First-principles data

Co3O8Ti [No. 14]; DFT (r2SCAN); shear modulus G 100 GPa; modulus of elasticity 263 GPa
S4SeZn5 [No. 82]; DFT (r2SCAN); shear modulus G 35 GPa; modulus of elasticity 90 GPa
CdMg2Sb6Sr3Zn3 [No. 157]; DFT (r2SCAN); shear modulus G 25 GPa; modulus of elasticity 64 GPa
Mg3Rb2Te4 [No. 21]; r2SCAN+rVV10; shear modulus G 10.9 GPa; modulus of elasticity 27.8 GPa